DFT results

| Crystal | Symmetry | Case | Theory | Remark | Result |
|---|---|---|---|---|---|
| monoclinic HfO2 | P21/c | In on Hf's site next to Sn on Hf's site, charge 0, spin 1/2, about C1 symmetry, nucleus: In with 7 O at 2.10 to 2.38 Å, part of the defect, 2.22 Å from the atom with the most spin | r2SCAN on HSE06 geometries | a lower, rearranged state exists; the isotropic part lacks core polarization | A_iso(¹¹⁵In) -68.3 MHz; b(¹¹⁵In) (A∥ = a + 2b) -1.72 MHz |
| diamond-cubic Ge | - | interstitial O paired with a monovacancy (Oᵢ–V_Ge), overall spin moment 0 μB when the defect charge is 0, 1 μB when it is -1 | r²SCAN | depends on the cell's size; such barriers missed their lab check, and real ones can be far lower | Eb (Marcus), electron capture, q = 0 0.20 eV; Marcus hole-capture barrier, q = -1 0.03 eV |